Simulation summary

According to r2SCAN+U, Mg6HgMnO8 in P4/mmm has a ΔHf of -2.44 eV per atom.
According to r2SCAN+rVV10, In2O(PO4) in P-1 has a ΔHf of -2.15 eV per atom.